First-principles data

DFT (r2SCAN) run on Sm3Ni3Sb4 (samarium nickel antimonide) (space group #220) finished: heat of formation = -0.89 eV atom⁻¹
DFT (r2SCAN) run on La2O12ReSb2V (space group #11) finished: heat of formation = -2.42 eV atom⁻¹
DFT (r2SCAN) run on Ca-Pd-Au compound Ca2PdAu (space group #38) finished: heat of formation = -0.79 eV atom⁻¹
DFT (r2SCAN) run on CMgN3Ti3 (space group #221) finished: heat of formation = -1.54 eV atom⁻¹